{"compound": "Sr4BiSbO", "space_group": "I4mm, tetragonal", "method": "r2SCAN+rVV10", "enthalpy of formation [eV atom⁻¹]": -1.79}
{"compound": "MnSeO3", "space_group": "Pnma", "method": "r2SCAN+U", "conduction-band effective mass [m₀]": 1.30}
{"compound": "MgIrF6", "space_group": "P312, trigonal", "method": "r2SCAN", "principal component of the electric field gradient at the magnesium site [×10²¹ V/m²]": -0.37, "electric field gradient asymmetry η at the magnesium nucleus": 0.00, "magnitude of CQ(Mg) [MHz]": 1.78, "frequency of the uppermost Mg NQR line [MHz]": 0.534, "principal component of the electric field gradient at the fluorine site [×10²¹ V/m²]": 17.5, "electric field gradient asymmetry η at the fluorine nucleus": 0.15}
{"compound": "Ca2Au2Zn", "space_group": "Immm, orthorhombic", "method": "r2SCAN", "visible light transmittance of a 10 nm film [%]": 47, "energy width ΔE of the hyperbolic window [eV]": 0.00, "interband ε2 averaged over 800–2500 nm": 40}